DFT results

Crystal	Symmetry	Method	Remark	Speed of sound (longitudinal, polycrystalline) [km/s]	Transverse acoustic velocity v_T in polycrystalline form [km/s]	Debye temperature derived from elastic moduli [K]
AgAuGa2Se4	P2/m	DFT (PBEsol)	-	1.661	0.924	99.29
intermetallic ZrTaGa	Imma	DFT (PBEsol)	-	4.938	2.761	347.1
intermetallic NaCaCdBi	F4̄3m	DFT (PBEsol)	-	3.192	1.881	205.9
cubic NiP2	Pa-3	DFT (r2SCAN)	-	7.905	4.842	670.3
AsBGa₂InP₃	Cm	PET-OMat-S (machine-learned potential)	-	5.465	3.137	380.7
Ge₂Si₂TaW	Amm2	DFT (PBEsol)	-	6.136	3.831	514.1
intermetallic TaSn	P2₁3	PET-OMAD-S (machine-learned potential)	-	3.870	1.511	189.4
O₆Ra₂SeZn	Fm3̄m	PET-MAD-S 1.6 (machine-learned potential)	doubtful: the cell is unstable against strain in DFT	5.146	2.857	402.1
L12 CuPd₃	-	MACE-MPA-0 (machine-learned potential)	-	4.583	2.249	307.4
Ba₄FeCoO₆ (barium iron cobalt oxide)	C2/m	HISS	-	4.990	2.653	343.7
Al₂As₅B₂In	Cm	PET-MAD-S 1.6 (machine-learned potential)	-	5.675	3.374	411.4
intermetallic Sc₃IrRuTl	I4/mmm	DFT (PBEsol)	-	4.554	2.527	319.0